Calculated properties

With LAK on r2SCAN geometries, we obtain for c-Ge (Fd-3m) at a substitutional Ga doping level of 6.8×10²⁰ cm⁻³ (atomic fraction 1.56%) (periodic arrangement of neutral dopant atoms, undoped bulk r2SCAN cell dimensions, without spin-orbit coupling, E_CBM evaluated at L) (remark: the same calculation in HSE06 missed its lab check) a calculated doped-minus-undoped band gap difference using the host-like band edges of -0.034 eV.
Calculations on InAs (space group F-43m) doped with Sn to 1.1×10²¹ cm⁻³ (6.25% substitution of In) (periodically arranged neutral impurities, cell dimensions from r2SCAN+rVV10 for the undoped crystal, no spin-orbit interaction) with HSE06 on r2SCAN geometries (remark: this method missed its lab check) yield a calculated doped-minus-undoped band gap difference using the host-like band edges of -0.130 eV.
Calculations on Si3Ge (P-4m2) with Al on 4.17% of the Si sites (1.5×10²¹ cm⁻³) (ordered alloy, periodic array of neutral dopants, site beside 2 Si and 2 Ge, at the undoped r2SCAN lattice, site symmetry mm2, no spin-orbit coupling) with r²SCAN (remark: the same calculation in HSE06 missed its lab check; another form is close in energy, and other methods may prefer it) yield a calculated doped-minus-undoped band gap difference using the host-like band edges of -0.087 eV.
With LAK on r2SCAN geometries, we obtain for β-Ga2O3 (C2/m) with Ge on 4.17% of the Ga sites (1.6×10²¹ cm⁻³) (periodic array of neutral dopants, site beside 4 O, at the undoped r2SCAN lattice, site symmetry m, no spin-orbit coupling) (remark: the same calculation in HSE06 missed its lab check; another form is close in energy, and other methods may prefer it) a calculated doped-minus-undoped band gap difference using the host-like band edges of -0.112 eV.
With TASK on r2SCAN geometries, we obtain for heavily C-doped Si3Ge (P-4m2) with 3.12% substitution on the Ge sublattice (3.8×10²⁰ cm⁻³) (ordered alloy supercell, periodic charge-neutral doping, pristine r2SCAN lattice constants, SOC not included) (remark: the same calculation in HSE06 missed its lab check) a calculated doped-minus-undoped band gap difference using the host-like band edges of -0.008 eV.
With LAK on r2SCAN geometries, we obtain for Nb-substituted β-Ga2O3 (C2/m, Nb on Ga sites, Nb/(Nb+Ga) = 4.17 at.%, 1.6×10²¹ cm⁻³) (neutral dopant in a periodic supercell, site coordinated by 6 O, undoped r2SCAN lattice parameters, C_s site symmetry, without SOC) (remark: the same calculation in HSE06 missed its lab check; dopant states pin the Fermi level, so the carrier count is an estimate) a calculated doped-minus-undoped band gap difference using the host-like band edges of 0.189 eV.
Calculations on GaAs:Cd (F-43m, N_Cd = 8.1×10²⁰ cm⁻³, 3.7% of Ga sites) (non-SOC calculation, ordered array of neutral impurities, host at its undoped r2SCAN lattice constants) with r²SCAN (remark: the same calculation in HSE06 missed its lab check) yield a calculated doped-minus-undoped band gap difference using the host-like band edges of -0.096 eV.
With r²SCAN, we obtain for InAs (F-43m) with Mg on 3.12% of the In sites (5.6×10²⁰ cm⁻³) (periodic array of neutral dopants, at the undoped r2SCAN+rVV10 lattice, no spin-orbit coupling) (remark: the same calculation in HSE06 missed its lab check) a calculated doped-minus-undoped band gap difference using the host-like band edges of 0.075 eV.